Compound & Space group & System & Functional & Remark & Largest spin moment on one atom [μB] \\
\hline
EuIn$_2$Si$_2$ & P4mm & - & r2SCAN & - & 6.521 \\
NiCrO4 & Cmcm & +0.5% uniaxial strain along [100] & PBE & - & 1.484 \\
GdOs$_2$As$_2$ & P4/nmm & - & PBE+U & - & 6.910 \\
Fe2MnAlO6 & P4/mmm & at 8 GPa & PBE & doubtful & 3.735 \\
LiMnF$_3$ & Pm$\bar{3}$m & - & LDA+U & - & 4.587 \\
Co3Zn2O8 & P63mc & +1% biaxial strain in the (0001) plane & vdW-DF-C09 & - & 0.631 \\
TiV2RuO6 & R3 & - & HSE06 & - & 1.910 \\
Na$_2$Y$_2$V$_3$O$_{10}$ & I4/mmm & - & r2SCAN & - & 1.000 \\